Calculated properties

We ran r²SCAN on an O atom (bonded to 3 Ga; 3.18 Å from the defect) at an O vacancy (charge +2; the missing O was bonded to 3 Ga; nearest metals Ga at 2.1 Å, Ga at 2.4 Å, Ga at 3.0 Å, Ga at 3.1 Å and Ga at 3.6 Å) in amorphous In-Ga oxide (In:Ga = 1:5) (remark: not checked against measurements; a learned potential made the glass; includes a lasting rearrangement of the glass; without the cell's charged background, about 0.2 eV higher per unit of positive charge; with the core hole its sign may differ) and found that its initial-state oxygen 1s core-electron binding energy minus its mean value in the film without defects is -0.55 eV and its change in the atom's initial-state O 1s binding energy on introducing the defect is -0.48 eV. We ran r²SCAN on an O atom (bonded to 2 Ga and 1 Zn; 2.45 Å from the defect) at interstitial H (charge -1; as H on metal; nearest metals Zn at 1.6 Å, Ga at 1.9 Å, Ga at 2.9 Å, Ga at 2.9 Å and Ga at 3.0 Å) in a-Ga-Zn-O (cation ratio Ga:Zn = 2:1) (remark: not checked against measurements; a learned potential made the glass; usually not the lowest form at this charge; without the cell's charged background, about 0.2 eV higher per unit of positive charge; with the core hole its sign may differ) and found that its initial-state oxygen 1s core-electron binding energy minus its mean value in the film without defects is -0.76 eV and its change in the atom's initial-state O 1s binding energy on introducing the defect is -0.26 eV. When an O atom (bonded to 3 Ga; 2.03 Å from the defect) at interstitial H (charge -1; as a hydroxyl; nearest metals In at 2.6 Å, In at 2.6 Å, Ga at 2.7 Å, In at 2.7 Å and Ga at 3.0 Å) in amorphous indium gallium zinc oxide with an atomic ratio of In:Ga:Zn = 3:2:1 is calculated with r²SCAN (remark: not checked against measurements; a learned potential made the glass; it may ionize in a larger cell; metals trap two of the electrons, and in HSE06 such forms are almost never as stable as charge +1; without the cell's charged background, about 0.2 eV higher per unit of positive charge; with the core hole its sign may differ), the initial-state oxygen 1s core-electron binding energy minus its mean value in the film without defects is 0.31 eV and the change in the atom's initial-state O 1s binding energy on introducing the defect is -0.01 eV. When an O atom (bonded to 2 In and 1 Ga; 2.86 Å from the defect) at an O vacancy (charge +2; the missing O was bonded to 3 In; nearest metals In at 2.3 Å, In at 2.4 Å, In at 2.8 Å, In at 3.6 Å and In at 3.6 Å) in amorphous indium gallium zinc oxide with an atomic ratio of In:Ga:Zn = 4:1:1 is calculated with r²SCAN (remark: not checked against measurements; a learned potential made the glass; includes a lasting rearrangement of the glass; without the cell's charged background, about 0.2 eV higher per unit of positive charge; with the core hole its sign may differ), the initial-state oxygen 1s core-electron binding energy minus its mean value in the film without defects is 0.65 eV and the change in the atom's initial-state O 1s binding energy on introducing the defect is 0.30 eV. We ran r²SCAN on an O atom (bonded to 3 In and 1 Zn; 2.68 Å from the defect) at interstitial H (charge +1; as a hydroxyl; nearest metals Ga at 2.5 Å, In at 2.5 Å, Ga at 2.8 Å, Zn at 2.9 Å and In at 2.9 Å) in amorphous In-Ga-Zn oxide (In:Ga:Zn = 2:1:3) (remark: not checked against measurements; a learned potential made the glass; without the cell's charged background, about 0.2 eV higher per unit of positive charge; with the core hole its sign may differ) and found that its initial-state oxygen 1s core-electron binding energy minus its mean value in the film without defects is 0.42 eV and its change in the atom's initial-state O 1s binding energy on introducing the defect is 0.34 eV. We ran r²SCAN on an O atom (bonded to 2 In and 2 Zn; 3.08 Å from the defect) at an O vacancy holding one H (charge -1; as H on metal; the missing O was bonded to 2 In, 1 Ga and 1 Zn; nearest metals In at 1.7 Å, Ga at 2.0 Å, In at 2.4 Å, Zn at 2.7 Å and Zn at 3.4 Å) in a-InGaZnO₄ at a low density of 4.75 g/cm³ (remark: not checked against measurements; a learned potential made the glass; it may ionize in a larger cell; metals trap two of the electrons, and in HSE06 such forms are almost never as stable as charge +1; without the cell's charged background, about 0.2 eV higher per unit of positive charge; with the core hole its sign may differ) and found that its initial-state oxygen 1s core-electron binding energy minus its mean value in the film without defects is 0.38 eV and its change in the atom's initial-state O 1s binding energy on introducing the defect is 0.20 eV. We ran r²SCAN on an O atom (bonded to 2 In and 2 Ga; 2.81 Å from the defect) at an O vacancy holding one H (charge -1; as H on metal; the missing O was bonded to 2 In and 2 Ga; nearest metals In at 1.6 Å, In at 2.0 Å, Ga at 2.2 Å, Ga at 3.0 Å and Ga at 3.3 Å) in a-In-Ga-O (cation ratio In:Ga = 2:1) (remark: not checked against measurements; a learned potential made the glass; it may ionize in a larger cell; metals trap two of the electrons, and in HSE06 such forms are almost never as stable as charge +1; includes a lasting rearrangement of the glass; without the cell's charged background, about 0.2 eV higher per unit of positive charge; with the core hole its sign may differ) and found that its initial-state oxygen 1s core-electron binding energy minus its mean value in the film without defects is 0.41 eV and its change in the atom's initial-state O 1s binding energy on introducing the defect is -0.37 eV. When an O atom (bonded to 2 In and 1 Ga; to 2 In and 2 Ga without the defect; 3.47 Å from the defect) at interstitial H (charge +1; as a hydroxyl; nearest metals Ga at 2.4 Å, Ga at 2.5 Å, In at 2.6 Å, Ga at 2.9 Å and In at 3.3 Å) in amorphous In-Ga oxide (In:Ga = 1:2) is calculated with r²SCAN (remark: not checked against measurements; a learned potential made the glass; includes a lasting rearrangement of the glass; without the cell's charged background, about 0.2 eV higher per unit of positive charge; with the core hole its sign may differ), the initial-state oxygen 1s core-electron binding energy minus its mean value in the film without defects is -0.84 eV and the change in the atom's initial-state O 1s binding energy on introducing the defect is -0.80 eV.